Calculated properties

formula  symmetry  method  theoretical widest band gap in the vicinity of the Fermi level [eV]  theoretical E_gap (HOMO-LUMO) [eV]
HgZn3S3Se  R3m  BLYP  0.644  0.644
CdGa₁₃N₄P₁₀  C2  HSE06  0.737  0.000